First-principles data

Task: estimate the r2SCAN with semicore states result for an In atom (bonded to 6 O at 2.12 to 2.31 Å) (the higher in coupling of 2 such) in am-In2O3 (defect-free, quenched sample 6) (remark: such values missed their lab check, which had only other elements; a learned potential made the glass).
Answer: QCC C_Q for In-115 179 MHz

Task: estimate the LAK on r2SCAN geometries result for an In atom (bonded to 6 O at 2.08 to 2.40 Å) in a-In–Ga–Zn–O with cation ratio In:Ga:Zn = 3:2:1 (defect-free, quenched sample 7) (remark: such values missed their lab check, which had only other elements; a learned potential made the glass).
Answer: QCC C_Q for In-115 -230 MHz

Task: estimate the LAK on r2SCAN geometries result for an In atom (bonded to 5 O; 3.95 Å from the defect) at an O vacancy (charge +2; the missing O was bonded to 3 In; nearest metals In at 2.2 Å, In at 2.3 Å, In at 2.4 Å, Ga at 3.6 Å and Ga at 3.8 Å) in non-crystalline In-Ga oxide of metal composition In:Ga = 3:1 (remark: such values missed their lab check, which had only other elements; a learned potential made the glass; includes a lasting rearrangement of the glass).
Answer: QCC C_Q for In-115 -266 MHz

Q: What does r2SCAN with semicore states give for an In atom (bonded to 5 O at 2.07 to 2.20 Å) in non-crystalline In-Ga oxide of metal composition In:Ga = 2:1 (defect-free, quenched sample 6) (remark: such values missed their lab check, which had only other elements; a learned potential made the glass)?
A: The QCC C_Q for In-115 is 251 MHz.

Task: estimate the r2SCAN result for an In atom (bonded to 5 O; to 6 O without the defect; 3.42 Å from the defect) at an O vacancy (charge +2; the missing O was bonded to 3 In; nearest metals In at 2.1 Å, In at 2.5 Å, In at 2.8 Å, Zn at 3.0 Å and Zn at 3.3 Å) in non-crystalline In-Zn oxide of metal composition In:Zn = 2:1 (remark: such values missed their lab check, which had only other elements; a learned potential made the glass; includes a lasting rearrangement of the glass).
Answer: QCC C_Q for In-115 203 MHz and asymmetry parameter η of the electric field gradient tensor 0.30

Q: What does HSE06 on r2SCAN geometries give for an In atom (bonded to 6 O; to 5 O without the defect; 3.14 Å from the defect) at an O vacancy (charge +2; the missing O was bonded to 2 In and 1 Ga; nearest metals In at 2.1 Å, Ga at 2.2 Å, In at 2.5 Å, In at 2.9 Å and In at 3.1 Å) in non-crystalline In-Ga oxide of metal composition In:Ga = 1:2 (remark: such values missed their lab check, which had only other elements; a learned potential made the glass; includes a lasting rearrangement of the glass)?
A: The QCC C_Q for In-115 is 173 MHz.

Q: What does r2SCAN give for an In atom (bonded to 5 O; to 6 O without the defect; 2.61 Å from the defect) at an O vacancy with one H 2.2 Å away (charge -1; as H on metal; the missing O was bonded to 4 In; the metals nearest to the vacant site are In at 1.8 Å, In at 2.0 Å, In at 2.4 Å, In at 2.6 Å and In at 3.7 Å) in a-In–Ga–Zn–O with cation ratio In:Ga:Zn = 3:1:1 (remark: such values missed their lab check, which had only other elements; a learned potential made the glass; it may ionize in a larger cell; metals trap two of the electrons, and in HSE06 such forms are almost never as stable as charge +1)?
A: The QCC C_Q for In-115 is -205 MHz and the asymmetry parameter η of the electric field gradient tensor is 0.62.

Q: What does r2SCAN give for an In atom (bonded to 5 O and 1 H; to 6 O without the defect; 2.03 Å from the defect) at an O vacancy holding one H (charge -1; as H on metal; the missing O was bonded to 4 In; nearest metals In at 1.8 Å, In at 1.9 Å, In at 2.1 Å, In at 2.8 Å and Ga at 3.7 Å) in a-In–Ga–Zn–O with cation ratio In:Ga:Zn = 5:1:3 (remark: such values missed their lab check, which had only other elements; a learned potential made the glass; it may ionize in a larger cell; metals trap two of the electrons, and in HSE06 such forms are almost never as stable as charge +1)?
A: The QCC C_Q for In-115 is -160 MHz and the asymmetry parameter η of the electric field gradient tensor is 0.51.